Computed values

compound, system, method, remark, molar entropy of sublimation at T = 298 K and p = 1 bar [J/(mol K)]
sublimation of HgI2, layered solid with I41/amd symmetry and 8 formula units per primitive unit cell, rev-vdW-DF2, "this method missed its lab check on differences between like compounds; probably too high, as the crystal has no thermal expansion or disorder", 152
solid Cd(C8H18O4)(hfac)2 (C8H18O4 has SMILES COCCOCCOCCOC), "molecular crystal, space group Pna21, 4 formula units per primitive cell", rev-vdW-DF2, "this method missed its lab check on differences between like compounds; probably too high, as the crystal has no thermal expansion or disorder; a very soft mode may overstate the entropy and pressure", 268
solid MgNb2(C2H6O)2(OEt)12 (C2H6O has SMILES CCO), "P-1 molecular solid, Z(prim) = 1, ordered approximant of a disordered structure", rev-vdW-DF2, "this method missed its lab check on differences between like compounds; probably too high, as the crystal has no thermal expansion or disorder", 338
solid Re(C10H8N)(CO)3 (C10H8N has SMILES C1=C[N-]C(=C2C=CC=C2)C=C1), 4 formula units per primitive cell of the P21/c molecular crystal, rev-vdW-DF2, "this method missed its lab check on differences between like compounds; probably too high, as the crystal has no thermal expansion or disorder; a very soft mode may overstate the entropy and pressure", 247
sublimation Ti2(iPr-amd)2Cl6(s) → Ti2(iPr-amd)2Cl6(g), 2 formula units per primitive cell of the P21/c molecular crystal, rev-vdW-DF2, "this method missed its lab check on differences between like compounds; probably too high, as the crystal has no thermal expansion or disorder", 250
sublimation Cd2(C12H28NP2Se2)2(Me)2(s) → Cd2(C12H28NP2Se2)2(Me)2(g) (C12H28NP2Se2 has SMILES CC(C)P(=[Se])(N=P([Se-])(C(C)C)C(C)C)C(C)C), "molecular crystal in the P-1 structure, primitive cell of 1 formula unit", rev-vdW-DF2, "this method missed its lab check on differences between like compounds; probably too high, as the crystal has no thermal expansion or disorder", 301